EuNpP₂ (R-3m) was studied in r2SCAN, where its ε″ (interband, 3 eV) equals 8.4 and its ε″ (interband, 5 eV) equals 6.1.

Within r2SCAN, Y₃Co₇Si₂ (R-3m) is found to have a maximum integrated spin magnetization within an atomic sphere of 1.85 μ_B.

KV(SO₄)₂ (R-3) was studied in r2SCAN+U, where its average volume of potassium atoms by Bader partitioning equals 20.5 Å³, its average volume of vanadium atoms by Bader partitioning equals 7.9 Å³, its average volume of sulfur atoms by Bader partitioning equals 3.5 Å³ and its average volume of oxygen atoms by Bader partitioning equals 15.3 Å³.

Sc₂Mo (C2/m) was studied in r2SCAN, where its Drude plasma frequency equals 2.88 eV, its rms electron group velocity at EF equals 2.85 ×10⁵ m/s, its figure of merit ρ0λ equals 18.9 ×10⁻¹⁶ Ω m², its lowest plasma frequency ωp equals 1.94 eV, its maximum plasma frequency equals 3.76 eV and its ρ × λ (best axis) equals 12.4 ×10⁻¹⁶ Ω m².